Task: estimate the r²SCAN+SOC result for CsRbTlInTe2 (Pm).
Answer: cell volume per atom 44 Å³/atom

Q: What does SevenNet-0 (machine-learned potential) give for TiTa5C3 (R3)?
A: The stiffness matrix element C44 is 55.45 GPa, the Poisson's ratio (Voigt–Reuss–Hill average) is 0.355, the v_L (polycrystal) is 5.027 km s⁻¹, the transverse sound velocity v_t of the polycrystalline aggregate is 2.383 km s⁻¹ and the Debye temperature Θ_D from the average sound velocity is 332.1 K.

Q: What does MACE-MPA-0 (machine-learned potential) give for RhPd (P4/mmm)?
A: The cell volume per atom is 15 Å³/atom.

Task: estimate the GGA-PBEsol result for In2SSe2 (Cm) (remark: without LO-TO splitting).
Answer: highest phonon wavenumber at q = 0 (without LO–TO splitting) 288 cm⁻¹

Task: estimate the optPBE-vdW result for SrAg2SiS3Se (P1).
Answer: cell volume per atom 23 Å³/atom

Q: What does AM05 give for La2ZnGa3Al4 (P-4m2)?
A: The heat of formation is -0.5 eV atom⁻¹.

Q: What does SevenNet-0 (machine-learned potential) give for Cd2Fe3Si (R-3m)?
A: The shear modulus (VRH average) is 34.07 GPa, the Young's modulus (Voigt–Reuss–Hill average) is 92.69 GPa, the stiffness matrix element C11 is 147.0 GPa, the stiffness matrix element C12 is 87.46 GPa, the stiffness matrix element C13 is 88.42 GPa and the stiffness matrix element C33 is 175.4 GPa.

Q: What does HISS give for TaNbNi (P4/nmm)?
A: The calculated electronic band gap is 0.0 eV.

Q: What does DFT-LDA give for Li12Sb3As (Pm-3m) (remark: doubtful: it includes the strain energy of another functional's geometry)?
A: The enthalpy of mixing ΔH_mix from the Fm-3m end members Li3Sb and Li3As is 7.292 meV per atom.

Q: What does DFT-LDA give for NiAs-type PtSn (P6_3/mmc)?
A: The near-Fermi-level density of states (DOS, window half-width ≈ 0.2 eV) is 0.379 states/eV per atom and the Fermi velocity averaged over the Fermi surface is 9.486 10⁵ m/s.

Q: What does MS-B86bl give for Mg3Cd (Pm-3m)?
A: The near-Fermi-level density of states (DOS, window half-width ≈ 0.2 eV) is 0.411 states/eV per atom.

Q: What does HSE give for W2GaC (R3m)?
A: The heat of formation is 0.1 eV atom⁻¹.